DFT results

Within RPBE//rev-vdW-DF2, the reaction CCHCHCCHCC* → CCHCHC* + CHCC* on Mo(110) is found to have an Ea from the adsorbed reactant of 1.15 eV.
H atom transfer from adsorbed SiH3Cl to the Si-terminated CoSi2(111) surface, leaving SiH2Cl* was studied in optB88-vdW//rev-vdW-DF2 (remark: the same calculation in rev-vdW-DF2 missed its lab check; DFT didn't follow the whole path), where its Ea from the adsorbed reactant equals 0.39 eV and its saddle-point energy with respect to the gaseous reactant equals 0.02 eV.
Within optB88-vdW//rev-vdW-DF2, the reaction star-C4* → CCC* + C* on Ni/Si-terminated NiSi(111) (star-C4: three bare carbon atoms around a fourth) (remark: the same calculation in rev-vdW-DF2 missed its lab check; the surface itself rearranges) is found to have an Ea from the adsorbed reactant of 1.27 eV.
Within rev-vdW-DF2, the elementary step CH3CH(CH3)OH* + * → CH3C(CH3)OH* + H* on W(110) (remark: this method missed its lab check) is found to have an Ea from the adsorbed reactant of 0.85 eV and a saddle-point energy with respect to the gaseous reactant of -0.19 eV.
Within optB88-vdW//rev-vdW-DF2, the AlH3F* → AlH3* + F* step on the Al-terminated γ-TiAl(110) slab (remark: the same calculation in rev-vdW-DF2 missed its lab check; a bond is so stretched that an adsorbate may be little more than its pieces; the barrier may be far too high, as the path may not begin at the reactant's lowest pose) is found to have an Ea from the adsorbed reactant of 1.00 eV.
the surface reaction cyclo[CCH(O)CH2CH2CCHCH2CH](a) → CCHCH2CHCCH2CH2CHO(a) on the Ir(111) facet was studied in RPBE//rev-vdW-DF2, where its Ea from the adsorbed reactant equals 0.87 eV.
the reaction SiH2F2* → SiH2F* + F* on Si-terminated tetragonal WSi2(112) was studied in RPBE//rev-vdW-DF2, where its Ea from the adsorbed reactant equals 0.77 eV and its saddle-point energy with respect to the gaseous reactant equals 0.86 eV.
I atom transfer from adsorbed SiCl3I to the Si-terminated NiSi2(111) surface, leaving SiCl3* was studied in optB88-vdW//rev-vdW-DF2 (remark: the same calculation in rev-vdW-DF2 missed its lab check), where its Ea from the adsorbed reactant equals 0.44 eV and its saddle-point energy with respect to the gaseous reactant equals -0.18 eV.